Calculated properties

crystal, space group, case, method, remark, result
Cl substituting for Mo at the coincidence interface of tetragonal MoSi2(110) with N-terminated TiN(111), -, "substituting on the most compressed Mo site, one solute atom per 0.71 nm², matched at 4:9 surface cells, rotated by 0.1°, TiN strained by 0.9% and 0.6%", r²SCAN, "not checked against measurements; an idealized interface, with no sites tried inside the TiN; the solute relaxes over 1 Å off that site", ΔE_seg from a substitutional site in bulk MoSi2 (negative = attractive) -3.78 eV
"Si(100)-(2×1), with one H on each dimer atom versus methylated amorphous SiO2 (a model of SiOCH), with 2.8 Si-CH3 and 1.4 OH per nm²", -, "initial uptake of Si2Cl6 with no inhibitor, P_prec = 10 Pa", transition-state theory on HSE06-D3(BJ)//r²SCAN+rVV10 (no better than guessing on published processes), "r2SCAN+rVV10 missed its lab check on sticking probabilities; first steps on ideal surfaces, not a film's selectivity; one patch of a glass that a learned potential made; the limits are for a further step that takes 1 s or no time; the slab may have a lower form; this approach missed its lab check on selectivity", "log10 relative uptake rate (H-terminated Si vs. SiOCH, 250 °C, lower limit) -8.2; log10 relative uptake rate (H-terminated Si vs. SiOCH, 400 °C, lower limit) -6.1; log10 relative uptake rate (H-terminated Si vs. SiOCH, 550 °C, lower limit) -4.7; upper limit at 250 °C of log10(uptake rate on H-terminated Si / uptake rate on SiOCH) -5.1; upper limit at 400 °C of log10(uptake rate on H-terminated Si / uptake rate on SiOCH) -3.7; upper limit at 550 °C of log10(uptake rate on H-terminated Si / uptake rate on SiOCH) -2.7"
methylated a-SiO2 (SiOCH model) with 2.8 Si-CH3 and 1.4 OH per nm², -, "reaction [C2H3O2]* + Ru(cymene)(chd) → [C2H3O2]Ru(cymene)* + chd (Ru(cymene)(chd) = (1,3-cyclohexadiene)(p-cymene)ruthenium) at a full inhibitor layer of acetic acid (bound by AcOH + OH* → C2H3O2* + H2O; 0.7 per nm²), 1.45 nm² supercell, gas pressure 10 Pa", transition-state theory on HSE06-D3(BJ)//r²SCAN+rVV10, "not checked against measurements; from a constrained structure, not a true saddle; one patch of a glass that a learned potential made; the constraint may raise the top; the slab may have a lower form; the true top may be higher; with estimated vibrations", "common logarithm of the forward reaction rate coefficient (per second, from the adsorbed state) at 250 °C -20.7"
α-alumina, -, "point defect Sb_Al, charge -1, spin 1/2, about C3 symmetry, nucleus: Al with 6 O at 1.85 to 2.00 Å, 4.63 Å from the atom with the most spin, mean of 3 alike", HSE, the isotropic part lacks core polarization, ²⁷Al isotropic hyperfine coupling constant 5.47 MHz; ²⁷Al dipolar hyperfine coupling b (A∥ = a_iso + 2b) 0.54 MHz
clean Rh(111), -, "surface Rh atom (bonded to 9 Rh, and to O of the adsorbate; 0.1 Å above the adsorbate-free surface's top heavy atom; one of 3 alike) beside reacted N2O (split into N2 (on Rh) and O (on Rh)), adsorbed at an areal density of 1.01/nm²", RPBE ΔSCF on r²SCAN+rVV10 geometries, other products may be lower, binding energy Eb of the rhodium 3d5/2 level with respect to the Fermi energy after calibration to one experimental line 307.08 eV; Rh 3d5/2 core-level shift with respect to the substrate line -0.14 eV
amorphous InGaZnO4 of low density (5.53 g/cm³), -, "O atom (bonded to 1 In and 2 Ga; 2.66 Å from the defect) at interstitial H (charge -1; as H on metal; nearest metals In at 1.7 Å, Ga at 2.9 Å, In at 2.9 Å, Ga at 3.4 Å and Ga at 3.5 Å)", LAK on r²SCAN geometries, such values missed their lab check; a learned potential made the glass; usually not the lowest form at this charge; includes a lasting rearrangement of the glass, ¹⁷O quadrupolar coupling constant C_Q 3.60 MHz
tetragonal Os2LuSi2, "I4/mmm, #139", -, GGA-PBEsol, not checked against measurements, λ 0.358; transport electron-phonon coupling constant λtr along a 0.361; λtr along the c axis 0.392; logarithmically averaged phonon energy ħω_log 15.2 meV
clean Si(001)-2×1 with one Sb atom just underneath the site, -, "reaction GeH4(g) → GeH3* + H* (dissociative adsorption) at the two atoms of one dimer (bare Si and bare Si), 2.36 nm² surface cell", r²SCAN+rVV10, -, "TS distance between the Ge and Si atoms that become bonded 2.92 Å; TS distance between the H and Si atoms that become bonded 1.59 Å; R(Ge-H) in the transition-state geometry, bond broken 1.86 Å; lower bound on the magnitude of the imaginary frequency at the transition state 215 1/cm"
Mg at the Σ5 (210)[001] symmetric tilt grain boundary in fcc Ir, -, "substituting for Ir, 3.03 solute atoms per nm²", r²SCAN, -, shortest Mg–Ir interatomic distance 2.83 Å; q_Bader(Mg solute) 1.65 e; change in grain boundary normal expansion with respect to the clean boundary 0.08 Å
elementary step Al(CH3CH(CH2)CH3)(acac)_ad → Al(acac)_ad + CH3CH(CH2)CH3_ad on the Al/Rh-terminated (110) face of RhAl, -, acac: acetylacetonate, rev-vdW-DF2, this method puts whole depositions too far uphill, ΔE of reaction with adsorbates at infinite separation 0.28 eV
V_O near the a-HfO2/a-InGa3Zn2O8 interface, -, "5.5 Å into the amorphous HfO2 from interface 2, total charge +2, reaction: H in the O vacancy + H on a nearby anion → the vacancy + H2", r²SCAN, one path at one site in one model; only H's modes are counted; not checked against measurements, "ZPE(TS) − ZPE(initial state), H isotope -0.090 eV; zero-point correction to the forward migration or reaction barrier for ²H -0.064 eV; zero-point energy correction to the reverse barrier for hydrogen -0.038 eV; ZPE(transition state) − ZPE(final state) for deuterium -0.027 eV; reaction ZPE change, products minus reactants, with ¹H -0.052 eV; change in reaction energy due to zero-point energy, deuterated -0.037 eV"
gaseous PbI3, -, name: lead triiodide, PBE0-D3(BJ)//ωB97X-D3(BJ), "not checked against measurements; probably a little low, as the bonds to iodine come out too short", VEA 3.59 eV; anion vertical electron detachment energy (VEDE) 4.15 eV
"monoclinic Hf0.5Zr0.5O2, space group P21/c, doped with neodymium (12.5% of cation sites) and containing 3.12% compensating oxygen vacancies", -, "zero stress, one Hf14Zr14Nd4O62 special quasirandom structure (SQS)", HSE06 on r²SCAN+rVV10 geometries, not checked against measurements; 4f levels left out, theoretical VBM–CBM gap (counting any defect levels) 5.19 eV
amorphous Ga-Zn-O with Ga:Zn = 5:1, -, "O atom (bonded to 3 Ga; 3.42 Å from the defect) (the lower in coupling of 2 such) at an O vacancy holding one H (charge +1; as H on metal; the missing O was bonded to 2 Ga and 1 Zn; nearest metals Ga at 1.9 Å, Ga at 2.0 Å, Ga at 3.2 Å, Ga at 3.3 Å and Zn at 3.5 Å)", r²SCAN, such values missed their lab check; a learned potential made the glass, ¹⁷O quadrupolar coupling constant C_Q 5.41 MHz; asymmetry ηQ of the quadrupole coupling tensor 0.32
monoclinic hafnium oxide, "P21/c, #14", "point defect N_i, net spin moment: 1 μB for charge -2, 0 μB for charge -3", HISS, "one charge is never the lowest (negative U); the same atoms are lower as another defect; the carrier changes its orbital on the way; the host also self-traps holes; from an extrapolated curve; such barriers missed their lab check, and real ones can be far lower", "classical thermal barrier for hole capture from the 1D configuration-coordinate model, starting charge state -3 0.67 eV"
wurtzite AlN, P63mc, "Hf on Al's site, charge +1", GGA-PBEsol, -, Hf-N bond length (3 nearest N atoms) 2.01 Å; k_stretch(Hf–N) for the 3 nearest N atoms 16.5 eV/Å²; Hf–N distance (4th nearest N atom) 2.04 Å; Hf–N stretching force constant for the 4th nearest N atom 13.5 eV/Å²